Computed values

When the gas-phase reaction of WF6 with CH3CH(CH3)OH to form W(CH3CH(CH3)O)F5 by proton transfer and HF elimination is calculated with ωB97M-V//ωB97X-D3(BJ) (remark: this method missed its lab check on activation energies), the ΔH‡(298 K) relative to separated reactants on the singlet surface is 47.6 kJ mol⁻¹.
We ran r2SCAN-D4//ωB97X-D3(BJ) on the gas-phase oxidative addition Pt(acac)2 + H2O → PtH(acac)2(OH) (acac: acetylacetonate) (remark: the same calculation in ωB97M-V missed its lab check on activation energies) and found that its ΔH‡(298 K) relative to separated reactants on the singlet surface is 169.8 kJ mol⁻¹.
We ran PBE0-D3(BJ)//ωB97X-D3(BJ) on the gas-phase ligand exchange MoCl4 + SiH(CH3)3 → MoHCl3 + SiCl(CH3)3 (remark: not checked against measurements) and found that its enthalpic barrier at 298 K from infinitely separated reactants along the triplet reaction path is 56.7 kJ mol⁻¹.
When the gas-phase reaction GaMe2(NHMe) → GaHMe2 + HN=CH2 is calculated with r2SCAN-D4//PBE0-D3(BJ) (remark: not checked against measurements; the saddle lies below the separated products), the ΔH^‡(298 K), single step is 147.3 kJ mol⁻¹.
We ran ωB97M-V//PBE0-D3(BJ) on the gas-phase reaction ZrCp2Cl2 + HF → ZrCpFCl2 + CpH (remark: not checked against measurements; the barrier from the reactants' complex may be much higher) and found that its single-step enthalpy of the transition state relative to separated reactants at 298 K is 89.1 kJ mol⁻¹, its one-step Gibbs activation energy at 298 K and 1 bar with respect to the free reactants is 133 kJ mol⁻¹, its one-step Gibbs activation energy at 500 K and 1 bar with respect to the free reactants is 164 kJ mol⁻¹ and its one-step Gibbs activation energy at 700 K and 1 bar with respect to the free reactants is 194 kJ mol⁻¹.
When the gas-phase reaction Hf(OMe)3(OiPr) → HfH(OMe)3 + Me2CO is calculated with CCSD(T)//PBE0-D3(BJ) (remark: not checked against measurements; the saddle lies below the separated products), the ΔH^‡(298 K), single step is 192.9 kJ mol⁻¹.
When the gas-phase reaction MoCl5 + HOSiH2OSiH2OH → Mo(OSiH2OSiH2OH)Cl4 + HCl (second reactant: a molecular model of a pair of neighbouring silanols; surface modeled: silica) is calculated with ωB97M-V//ωB97X-D3(BJ) (remark: not checked against measurements; a proton relay through the neighboring OH wasn't searched, and can be far lower), the enthalpy of activation at 298 K (doublet pathway, from separated reactants) is -7.8 kJ mol⁻¹.
We ran r2SCAN-D4//PBE0-D3(BJ) on the gas-phase reaction Ti(CH3)2Cp2 → TiCp2 + C2H6 (remark: the same calculation in ωB97M-V missed its lab check on main-group barriers; the products need a change of spin) and found that its ΔH‡_298 (single step) is 161.5 kJ mol⁻¹.
When the gas-phase ligand exchange SiH2Cl2 + Al(C2H5)3 → SiHCl2CH2CH3 + AlH(C2H5)2 is calculated with ωB97M-V//ωB97X-D3(BJ) (remark: not checked against measurements), the ΔH‡(298 K) relative to separated reactants on the singlet surface is 54.6 kJ mol⁻¹.
When the gas-phase reaction Ni(EtCp)2 → NiH(EtCp) + cyclo[C(CHCH3)CHCHCHCH] is calculated with ωB97M(2)//ωB97M-V (remark: the same calculation in ωB97M-V missed its lab check on main-group barriers; the saddle lies below the separated products; a bond opens before this saddle, over an unknown barrier), the ΔH‡_298 (single step) is 233.1 kJ mol⁻¹.
We ran PBE0-D3(BJ)//ωB97X-D3(BJ) on the gas-phase ligand exchange Ta((CH3)3CN)(N(CH3)2)3 + Si2H6 → TaH((CH3)3CN)(N(CH3)2)2 + CH3N(CH3)SiH2SiH3 (remark: not checked against measurements; the saddle lies below the separated products) and found that its ΔH‡(298 K) relative to separated reactants on the singlet surface is 21.3 kJ mol⁻¹.
We ran PW6B95-D3(BJ)//ωB97X-D3(BJ) (ωB97X-V for some structures) on the gas-phase reaction MoCl5 + cyclo[CH2SiH2CH2SiH2] → Mo(CH2SiH2CH2SiH2Cl)Cl4 (second reactant: a molecular model of a carbosilane ring of two Si; surface modeled: a low-k organosilicate) (remark: not checked against measurements) and found that its enthalpy of activation at 298 K (doublet pathway, from separated reactants) is 65.3 kJ mol⁻¹.
We ran CCSD(T)//ωB97X-D3(BJ) on the gas-phase abstraction ZnCl2 + H → ZnCl + HCl (remark: the same calculation in ωB97M-V missed its lab check on activation energies; its basis overbinds saddles with such heavy atoms, so the barrier is probably too low) and found that its enthalpy of activation at 298 K (doublet pathway, from separated reactants) is 32.4 kJ mol⁻¹.
When the gas-phase reaction Sc(acac)3 → Sc(CH3C(O)CHC(CH2)O)(acac) + Hacac (Hacac: acetylacetone (enol), acac: acetylacetonate) is calculated with RPBE//ωB97M-V (remark: the same calculation in ωB97M-V missed its lab check on main-group barriers; the saddle lies below the separated products), the ΔH‡_298 (single step) is 186.3 kJ mol⁻¹.
We ran ωB97M-V//ωB97X-D3(BJ) on the reaction SiCl(CH3)3(g) + Si2H6(g) → CH3SiCl(CH3)SiH3(g) + SiH3CH3(g) (remark: not checked against measurements) and found that its ΔH‡(298 K) relative to separated reactants on the singlet surface is 333.1 kJ mol⁻¹.
We ran CCSD(T)//ωB97X-D3(BJ) on the gas-phase reaction H2O + cyclo[OSiH2OSiH2] → HOSiH2OSiH2OH (second reactant: a molecular model of a siloxane ring of two Si; surface modeled: silica) (remark: not checked against measurements) and found that its ΔH‡(298 K) relative to separated reactants on the singlet surface is 48.2 kJ mol⁻¹.
When the gas-phase reaction MoCp2H2 + NH3 → MoCpH2(NH2) + CpH is calculated with CCSD(T)//PBE0-D3(BJ) (remark: not checked against measurements; the saddle lies below the separated products; the barrier from the reactants' complex may be much higher), the single-step enthalpy of the transition state relative to separated reactants at 298 K is 210.7 kJ mol⁻¹.
We ran ωB97M(2)//ωB97M-V on the gas-phase reaction PH2(CF3) → PH + CHF3 (remark: not checked against measurements; the program warned about an electronic state; the products need a change of spin) and found that its ΔH^‡(298 K), single step is 307.6 kJ mol⁻¹.
When the gas-phase reaction SiH3OCH3 → SiHOCH3 + H2 is calculated with ωB97M(2)//PBE0-D3(BJ) (remark: the same calculation in ωB97M-V missed its lab check on main-group barriers), the ΔH‡_298 (single step) is 274.4 kJ mol⁻¹.
When the gas-phase reaction SiCl(CH3)3 + SiH3NHSiH3 → Si(CH3)3(N(SiH3)2) + HCl (second reactant: a molecular model of an imide bridge; surface modeled: silicon nitride) is calculated with PBE0-D3(BJ)//ωB97X-D3(BJ) (remark: not checked against measurements), the ΔH‡(298 K) relative to separated reactants on the singlet surface is 114.3 kJ mol⁻¹.
We ran ωB97M-V//PBE0-D3(BJ) on the gas-phase reaction Si(NEt2)4 + HF → SiF(NEt2)3 + HNEt2 (remark: not checked against measurements; the barrier from the reactants' complex may be much higher) and found that its single-step enthalpy of the transition state relative to separated reactants at 298 K is 41.8 kJ mol⁻¹, its one-step Gibbs activation energy at 298 K and 1 bar with respect to the free reactants is 86 kJ mol⁻¹, its one-step Gibbs activation energy at 500 K and 1 bar with respect to the free reactants is 117 kJ mol⁻¹ and its one-step Gibbs activation energy at 700 K and 1 bar with respect to the free reactants is 149 kJ mol⁻¹.
When the gas-phase reaction SiCl3(O2CH) → SiHCl3 + CO2 is calculated with CCSD(T)//PBE0-D3(BJ) (remark: not checked against measurements), the ΔH^‡(298 K), single step is 245.6 kJ mol⁻¹.
We ran r2SCAN-D4//ωB97X-D3(BJ) on the addition channel of the gas-phase MoOCl3 + HCl reaction leading to Mo(OH)Cl4 (remark: not checked against measurements) and found that its enthalpy of activation at 298 K (doublet pathway, from separated reactants) is 29.4 kJ mol⁻¹.
We ran ωB97M-V//PBE0-D3(BJ) on the gas-phase reaction TiCp(OMe)3 + H2 → TiH(OMe)3 + CpH (remark: not checked against measurements) and found that its single-step enthalpy of the transition state relative to separated reactants at 298 K is 202.6 kJ mol⁻¹, its one-step Gibbs activation energy at 298 K and 1 bar with respect to the free reactants is 234 kJ mol⁻¹, its one-step Gibbs activation energy at 500 K and 1 bar with respect to the free reactants is 257 kJ mol⁻¹ and its one-step Gibbs activation energy at 700 K and 1 bar with respect to the free reactants is 282 kJ mol⁻¹.
We ran ωB97M-V//PBE0-D3(BJ) on the gas-phase reaction SiH3(NMe2) → SiH(NMe2) + H2 (remark: this method missed its lab check) and found that its ΔH^‡(298 K), single step is 253.9 kJ mol⁻¹, its single-step barrier height in Gibbs free energy at 298 K and 1 bar is 252 kJ mol⁻¹, its single-step barrier height in Gibbs free energy at 500 K and 1 bar is 251 kJ mol⁻¹ and its single-step barrier height in Gibbs free energy at 700 K and 1 bar is 251 kJ mol⁻¹.
We ran PBE0-D3(BJ) on the gas-phase reaction BBr3 + H2S → BBr2(SH) + HBr (remark: not checked against measurements; the barrier from the reactants' complex may be much higher) and found that its single-step enthalpy of the transition state relative to separated reactants at 298 K is 48.4 kJ mol⁻¹ and its entropy of the transition state relative to the separated reactants at 298 K and 1 bar, single step is -142 J/(mol K).
We ran ωB97M(2)//PBE0-D3(BJ) on the gas-phase reaction GaI3 + HF → GaFI2 + HI (remark: not checked against measurements; the saddle lies below the separated products; the barrier from the reactants' complex may be much higher) and found that its single-step enthalpy of the transition state relative to separated reactants at 298 K is 38.1 kJ mol⁻¹.
When the gas-phase reaction ZnH2 + NH3 → ZnH(NH2) + H2 is calculated with ωB97M-V//PBE0-D3(BJ) (remark: not checked against measurements; the barrier from the reactants' complex may be much higher), the single-step enthalpy of the transition state relative to separated reactants at 298 K is 103.1 kJ mol⁻¹, the one-step Gibbs activation energy at 298 K and 1 bar with respect to the free reactants is 137 kJ mol⁻¹, the one-step Gibbs activation energy at 500 K and 1 bar with respect to the free reactants is 160 kJ mol⁻¹ and the one-step Gibbs activation energy at 700 K and 1 bar with respect to the free reactants is 182 kJ mol⁻¹.
We ran PBE0-D3(BJ)//ωB97X-D3(BJ) on the bimolecular oxidative-addition reaction between CuI(g) and NH3(g) producing CuH(NH2)I(g) (remark: the same calculation in ωB97M-V missed its lab check on activation energies) and found that its enthalpic barrier at 298 K from infinitely separated reactants along the triplet reaction path is 252.5 kJ mol⁻¹.
We ran ωB97M-V//PBE0-D3(BJ) on the gas-phase reaction cyclo[C(CH2CH3)CH2CH2CH2CH] → cyclo[C(CH2CH3)CHCH2CHCH] + H2 (remark: this method missed its lab check on main-group barriers) and found that its ΔH‡_298 (single step) is 249.4 kJ mol⁻¹.
We ran PBE0-D3(BJ)//ωB97M-V on the gas-phase reaction Pd(hfac)2 + H2 → PdH(hfac) + Hhfac (hfac: hexafluoroacetylacetonato) (remark: not checked against measurements; the saddle lies below the separated products; oxidative addition wasn't searched) and found that its single-step enthalpy of the transition state relative to separated reactants at 298 K is 82.8 kJ mol⁻¹.
When the protonolysis reaction HfCl4(g) + CH3OH(g) → Hf(CH3O)Cl3(g) + HCl(g) is calculated with r2SCAN-D4//ωB97X-D3(BJ) (remark: the same calculation in ωB97M-V missed its lab check on activation energies; the saddle lies below the separated products), the ΔH‡(298 K) relative to separated reactants on the singlet surface is -11.0 kJ mol⁻¹.